ordered Sc0.2In0.6Al0.2N (space group R3m) | SevenNet-l3i5 (machine-learned potential) | enthalpy of formation -0.5 eV per atom
PtZn2Al (space group P4/mmm) | r2SCAN meta-GGA | V/N 14 Å3/atom
Ca4ZnO5 (space group I4) | HSE06 hybrid DFT (remark: without LO-TO splitting) | top zone-centre optical mode 455 cm^-1
AuNiSn (space group P4/nmm) | MACE-MPA-0 (machine-learned potential) | Hill-averaged shear modulus GH 15.86 GPa | Young's modulus (Voigt–Reuss–Hill average) 45.09 GPa | elastic modulus C11 118.2 GPa | elastic modulus C12 69.94 GPa | elastic modulus C13 83.12 GPa | elastic modulus C33 175.8 GPa
ordered In0.4Ga0.4Al0.2As (space group I-4m2), under biaxial strain of -0.8% in the (001) plane | WC | calculated direct gap Eg,dir 0.294 eV
VRhCoZn (space group I-4m2), at 20 GPa | HSE06 hybrid DFT | electronic density of states near the Fermi level (within about 0.2 eV) 0.319 states/eV per atom | average band velocity magnitude at EF 5.293 10⁵ m/s
BaMnSnSb (space group Cmcm) | HSE06 hybrid DFT | calculated energy band gap 0.0 eV
ZrIrAuAl (space group F-43m) | SevenNet-l3i5 (machine-learned potential) (remark: without LO-TO splitting) | top zone-centre optical mode 214 cm^-1